Computed values

With LDA on r2SCAN+rVV10 geometries, we obtain for a free-standing (01-11) film of 6 cation layers cut from hexagonal (P-3m1) La2O3 (1 H2O adsorbed per side per 55 Å², (2×1) surface unit cell, indices of the 3.9 × 3.9 × 6.1 Å bulk cell) (remark: not checked against measurements) an energy relative to the bulk hexagonal (P-3m1) phase and free H2O at 0 K of 84.1 meV per cation.